DFT results

HBr* dissociation step to Br* + H* on Al<sub>3</sub>Sc(111), Al/Sc termination, 8.6 Br per nm² precoverage, lateral cell area: 1.16 nm² by harmonic transition-state theory on r2SCAN+rVV10//rev-vdW-DF2 (remark: the same calculation in rev-vdW-DF2 missed its lab check on clean surfaces' barriers; the barrier may be too low, as DFT didn't follow the whole path) -> log10 of the forward rate coefficient in s⁻¹ at 200 °C 5.4, log10 of the forward rate coefficient in s⁻¹ at 300 °C 6.5, log10 of the forward rate coefficient in s⁻¹ at 400 °C 7.3, lg(k<sub>rev</sub>/s⁻¹) at 300 °C, site-normalised, unit coverages 1.8, log10 γ (reaction probability per gas-phase collision with the surface, no blocking by the layer, 300 °C) -5.9
WF<sub>6</sub>* + SiH<sub>3</sub>* → WF<sub>5</sub>* + SiH<sub>3</sub>F* on W(110) by harmonic transition-state theory on r2SCAN+rVV10//rev-vdW-DF2 (remark: the same calculation in rev-vdW-DF2 missed its lab check on barriers; an adsorbed state has a lower form, perhaps behind a barrier; DFT didn't follow the whole path) -> 200 °C forward rate constant per site at unit coverages, log10(k/s⁻¹) 13.0, 300 °C forward rate constant per site at unit coverages, log10(k/s⁻¹) 12.9, 400 °C forward rate constant per site at unit coverages, log10(k/s⁻¹) 12.9
the reaction HCHO* → CH2* + O* on Ru(0001) precovered with 5.9 CH3 per nm², 1.02 nm² cell by harmonic transition-state theory on RPBE//rev-vdW-DF2 -> log10 of the forward rate coefficient in s⁻¹ at 200 °C 6.4, log10 of the forward rate coefficient in s⁻¹ at 300 °C 7.7, log10 of the forward rate coefficient in s⁻¹ at 400 °C 8.6, lg(k<sub>rev</sub>/s⁻¹) at 300 °C, site-normalised, unit coverages -1.0
the reaction CHCHCCHC* → CHCCHC* + CH* on Rh(100) by harmonic transition-state theory on r2SCAN+rVV10//rev-vdW-DF2 (remark: the same calculation in rev-vdW-DF2 missed its lab check on barriers) -> log10 of the forward rate coefficient in s⁻¹ at 200 °C 3.6, log10 of the forward rate coefficient in s⁻¹ at 300 °C 5.3, log10 of the forward rate coefficient in s⁻¹ at 400 °C 6.5, lg(k<sub>rev</sub>/s⁻¹) at 300 °C, site-normalised, unit coverages -1.7
cleavage of the ring–O bond in cyclo[C(CH<sub>3</sub>)CH(O)CHCHCH]*, giving (MeCp)* and O*, on the (100) face of iridium by harmonic transition-state theory on r2SCAN+rVV10//rev-vdW-DF2 (remark: the same calculation in rev-vdW-DF2 missed its lab check on barriers) -> log10 of the forward rate coefficient in s⁻¹ at 200 °C 5.8, log10 of the forward rate coefficient in s⁻¹ at 300 °C 7.1, log10 of the forward rate coefficient in s⁻¹ at 400 °C 8.1, lg(k<sub>rev</sub>/s⁻¹) at 300 °C, site-normalised, unit coverages -0.7
reaction AlCpCl2* → AlCpCl* + Cl* on Al-terminated D023-ZrAl3(110) by harmonic transition-state theory on optB88-vdW//rev-vdW-DF2 (remark: the same calculation in rev-vdW-DF2 missed its lab check on barriers) -> log10 of the forward rate coefficient in s⁻¹ at 200 °C 12.0, log10 of the forward rate coefficient in s⁻¹ at 300 °C 12.1, log10 of the forward rate coefficient in s⁻¹ at 400 °C 12.2, lg(k<sub>rev</sub>/s⁻¹) at 300 °C, site-normalised, unit coverages 11.7, log10 of the reactive sticking probability at 300 °C 0.0
(CH3)2NNH2* → CH3N(CH2)NH2* + H* on Mo(110) already carrying 2.9 × 10¹⁴ (CH3)3CN/cm², periodic surface cell of 1.75 square nanometres by harmonic transition-state theory on r2SCAN+rVV10//rev-vdW-DF2 (remark: the same calculation in rev-vdW-DF2 missed its lab check on clean surfaces' barriers; may be too fast, as any rise to the separated fragments isn't counted) -> log10 of the forward rate coefficient in s⁻¹ at 200 °C 9.0, log10 of the forward rate coefficient in s⁻¹ at 300 °C 9.5, log10 of the forward rate coefficient in s⁻¹ at 400 °C 9.8
the reaction MoBr4* → MoBr3* + Br* on Si-terminated Mo3Si(110) precovered with 7.4 CH3 per nm², 1.35 nm² cell by harmonic transition-state theory on optB88-vdW//rev-vdW-DF2 (remark: the same calculation in rev-vdW-DF2 missed its lab check on clean surfaces' barriers; the layer has a lower arrangement that the search missed; the barrier may be far too high, as the top wasn't joined to the reactant; no saddle, as the path falls straight to the products; may be too fast, as any rise to the separated fragments isn't counted) -> log10 of the forward rate coefficient in s⁻¹ at 200 °C -1.8, log10 of the forward rate coefficient in s⁻¹ at 300 °C 0.1, log10 of the forward rate coefficient in s⁻¹ at 400 °C 1.4
surface reaction RuO<sub>4</sub>* → RuO<sub>3</sub>* + O* on CsCl-type RuSi (110), Ru/Si-terminated, carrying 4.1 I per nm² beforehand, lateral cell area: 0.97 nm² by harmonic transition-state theory on rev-vdW-DF2 (remark: this method missed its lab check on clean surfaces' barriers; the surface itself rearranges; the layer rearranges into a higher form than its reference, and a lower one may exist; an earlier saddle may be higher; may be too fast, as any rise to the separated fragments isn't counted) -> log10 of the forward rate coefficient in s⁻¹ at 200 °C 12.5, log10 of the forward rate coefficient in s⁻¹ at 300 °C 12.6, log10 of the forward rate coefficient in s⁻¹ at 400 °C 12.6, log10 γ (reaction probability per gas-phase collision with the surface, no blocking by the layer, 300 °C) 0.0
reaction HfCl<sub>4</sub>* + SiI<sub>3</sub>* → HfCl<sub>3</sub>* + SiClI<sub>3</sub>* on Si-terminated HfSi(210) (axes b < c < a) by harmonic transition-state theory on optB88-vdW//rev-vdW-DF2 (remark: the same calculation in rev-vdW-DF2 missed its lab check on barriers; an adsorbate has partly split; close to its periodic image, so may depend on the cell's size; the barrier may be too low, as DFT didn't follow the whole path; a much lower path may exist) -> 200 °C forward rate constant per site at unit coverages, log10(k/s⁻¹) -7.2, 300 °C forward rate constant per site at unit coverages, log10(k/s⁻¹) -3.8, 400 °C forward rate constant per site at unit coverages, log10(k/s⁻¹) -1.4
*Ta(CH<sub>3</sub>)<sub>2</sub>(NH)Cl<sub>2</sub> + *H → *Ta(CH<sub>3</sub>)(NH)Cl<sub>2</sub> + *CH<sub>4</sub> step over N-terminated ε-phase TaN(10-11) by harmonic transition-state theory on optB88-vdW//rev-vdW-DF2 (remark: the same calculation in rev-vdW-DF2 missed its lab check on barriers; a lower path, on which other bonds change too, may exist; the barrier may be far too high, as the path may not begin at the reactant's lowest pose) -> 200 °C forward rate constant per site at unit coverages, log10(k/s⁻¹) -9.4, 300 °C forward rate constant per site at unit coverages, log10(k/s⁻¹) -5.4, 400 °C forward rate constant per site at unit coverages, log10(k/s⁻¹) -2.6
dissociation of adsorbed CH<sub>3</sub>N(CH<sub>3</sub>)CH<sub>2</sub>CH<sub>2</sub>NCH<sub>3</sub> into CH<sub>3</sub>N(CH<sub>3</sub>)CH<sub>2</sub>CHNCH<sub>3</sub>* and H* on Al-terminated Ni<sub>2</sub>Al<sub>3</sub>(10-11) by harmonic transition-state theory on optB88-vdW//rev-vdW-DF2 (remark: the same calculation in rev-vdW-DF2 missed its lab check on barriers) -> log10 of the forward rate coefficient in s⁻¹ at 200 °C 1.0, log10 of the forward rate coefficient in s⁻¹ at 300 °C 3.3, log10 of the forward rate coefficient in s⁻¹ at 400 °C 4.9, lg(k<sub>rev</sub>/s⁻¹) at 300 °C, site-normalised, unit coverages -1.4
the reaction CH3C(CH2)NC(CH2)NC(CH2)CH3* → CH3C(CH)NC(CH2)NC(CH2)CH3* + H* on Al/Cu-terminated η2-CuAl(001) (axes b < c < a) by harmonic transition-state theory on r2SCAN+rVV10//rev-vdW-DF2 (remark: the same calculation in rev-vdW-DF2 missed its lab check on barriers) -> log10 of the forward rate coefficient in s⁻¹ at 200 °C 1.9, log10 of the forward rate coefficient in s⁻¹ at 300 °C 3.9, log10 of the forward rate coefficient in s⁻¹ at 400 °C 5.3, lg(k<sub>rev</sub>/s⁻¹) at 300 °C, site-normalised, unit coverages 3.4
*RuCl<sub>2</sub> → *RuCl + *Cl on the Al/Ru-terminated RuAl(110) facet by harmonic transition-state theory on optB88-vdW//rev-vdW-DF2 (remark: the same calculation in rev-vdW-DF2 missed its lab check on barriers; the barrier may be too low, as DFT didn't follow the whole path) -> log10 of the forward rate coefficient in s⁻¹ at 200 °C 8.1, log10 of the forward rate coefficient in s⁻¹ at 300 °C 8.8, log10 of the forward rate coefficient in s⁻¹ at 400 °C 9.4, lg(k<sub>rev</sub>/s⁻¹) at 300 °C, site-normalised, unit coverages 6.2
the reaction SiH2I2* → SiHI2* + H* on Ni/Si-terminated NiSi(111) precovered with 1.9 acac per nm², 1.54 nm² cell, acac: acetylacetonate by harmonic transition-state theory on optB88-vdW//rev-vdW-DF2 (remark: the same calculation in rev-vdW-DF2 missed its lab check on clean surfaces' barriers; a lower path may have been missed; the saddle is mainly another motion than the bond's breaking) -> log10 of the forward rate coefficient in s⁻¹ at 200 °C 10.4, log10 of the forward rate coefficient in s⁻¹ at 300 °C 10.7, log10 of the forward rate coefficient in s⁻¹ at 400 °C 11.0, lg(k<sub>rev</sub>/s⁻¹) at 300 °C, site-normalised, unit coverages 1.5, log10 γ (reaction probability per gas-phase collision with the surface, no blocking by the layer, 300 °C) -0.2
TiO_ad → Ti_ad + O_ad on TiN (100) (N/Ti termination) by harmonic transition-state theory on optB88-vdW//rev-vdW-DF2 (remark: the same calculation in rev-vdW-DF2 missed its lab check on barriers) -> log10 of the forward rate coefficient in s⁻¹ at 200 °C -11.4, log10 of the forward rate coefficient in s⁻¹ at 300 °C -7.1, log10 of the forward rate coefficient in s⁻¹ at 400 °C -4.1, lg(k<sub>rev</sub>/s⁻¹) at 300 °C, site-normalised, unit coverages 11.3